When an In atom (neighbours O at 2.12, 2.13, 2.14, 2.15, 2.27 and 2.32 Å; nearest metal Ga at 3.18 Å; 4.86 Å from the defect) at an O vacancy (charge +1; the missing O was bonded to 2 In and 1 Zn; nearest metals Zn at 1.9 Å, In at 2.0 Å, In at 2.0 Å, Ga at 3.3 Å and Zn at 3.6 Å) in amorphous InGaZnO4 (cooled at 3 K/ps) is calculated with LAK on r²SCAN geometries (remark: not checked against measurements; a learned potential made the glass; the isotropic part lacks core polarization; this form is never the stable one in HSE06), the isotropic ¹¹⁵In HFCC is 121 MHz, the A_min(¹¹⁵In) (hyperfine principal value of smallest magnitude) is 116 MHz, the A_mid(¹¹⁵In) (hyperfine principal value of intermediate magnitude) is 117 MHz and the largest-magnitude eigenvalue of the In-115 hyperfine matrix is 131 MHz.
We ran HSE06 on r²SCAN geometries on an In atom (neighbours O at 2.05, 2.13, 2.17 and 2.18 Å; H at 1.84 Å; nearest metal Zn at 3.05 Å; 1.84 Å from the defect) at an O vacancy holding one H (charge 0; as H on metal; the missing O was bonded to 3 In; nearest metals In at 2.0 Å, In at 2.2 Å, In at 2.4 Å, Zn at 3.4 Å and Zn at 3.5 Å) in amorphous mixed oxide of indium, gallium and zinc in the atomic proportions 3:1:2 (remark: not checked against measurements; a learned potential made the glass; it may ionize in a larger cell; this method's Ga and In couplings were 30 to 70% too small in two measured radicals; the isotropic part lacks core polarization; this form is never the stable one in HSE06) and found that its isotropic ¹¹⁵In HFCC is 840 MHz, its A_min(¹¹⁵In) (hyperfine principal value of smallest magnitude) is 809 MHz, its A_mid(¹¹⁵In) (hyperfine principal value of intermediate magnitude) is 809 MHz and its largest-magnitude eigenvalue of the In-115 hyperfine matrix is 901 MHz.
We ran HSE06 on r²SCAN geometries on an In atom (neighbours O at 2.08, 2.11, 2.13, 2.15 and 2.19 Å; nearest metal Ga at 3.14 Å; 5.27 Å from the defect) at an O vacancy (charge +1; the missing O was bonded to 2 Ga and 1 Zn; nearest metals Zn at 1.8 Å, Ga at 1.9 Å, Ga at 2.3 Å, Ga at 2.9 Å and Ga at 3.6 Å) in amorphous mixed oxide of indium, gallium and zinc in the atomic proportions 1:2:1 (remark: not checked against measurements; a learned potential made the glass; this method's Ga and In couplings were 30 to 70% too small in two measured radicals; the isotropic part lacks core polarization; this form is never the stable one in HSE06) and found that its isotropic ¹¹⁵In HFCC is 140 MHz, its A_min(¹¹⁵In) (hyperfine principal value of smallest magnitude) is 133 MHz, its A_mid(¹¹⁵In) (hyperfine principal value of intermediate magnitude) is 134 MHz and its largest-magnitude eigenvalue of the In-115 hyperfine matrix is 152 MHz.
We ran HSE06 on r²SCAN geometries on an In atom (neighbours O at 2.07, 2.11, 2.12, 2.18 and 2.19 Å; nearest metal In at 3.08 Å; 4.95 Å from the defect) at an O vacancy (charge +1; the missing O was bonded to 2 In and 2 Zn; nearest metals Zn at 2.2 Å, In at 2.2 Å, In at 2.3 Å, Zn at 2.5 Å and Zn at 3.5 Å) in amorphous mixed oxide of indium, gallium and zinc in the atomic proportions 2:1:1 (remark: not checked against measurements; a learned potential made the glass; it may ionize in a larger cell; this method's Ga and In couplings were 30 to 70% too small in two measured radicals; the isotropic part lacks core polarization; this form is never the stable one in HSE06) and found that its isotropic ¹¹⁵In HFCC is 89.0 MHz, its A_min(¹¹⁵In) (hyperfine principal value of smallest magnitude) is 87.0 MHz, its A_mid(¹¹⁵In) (hyperfine principal value of intermediate magnitude) is 88.0 MHz and its largest-magnitude eigenvalue of the In-115 hyperfine matrix is 92.0 MHz.